Simulation summary

compound  case  theory  remark  C_Q(¹⁷O) [MHz]  quadrupolar asymmetry
InGaZnO₄ (amorphous, quench rate = 3 K/ps)  O atom (of a hydroxyl; neighbours In at 2.13 Å (which has 6 O), Zn at 2.29 Å (5 O), In at 2.35 Å (6 O); H at 1.002 Å; 1.0 Å from the defect) at interstitial H (charge -1; as a hydroxyl; nearest metals Ga at 2.4 Å, Zn at 2.6 Å, Ga at 2.6 Å, In at 2.7 Å and In at 2.9 Å)  LAK on r2SCAN geometries  such values missed their lab check; a learned potential made the glass; metals trap two of the electrons, and in HSE06 such forms are almost never as stable as charge +1; includes a lasting rearrangement of the glass  -3.33  0.17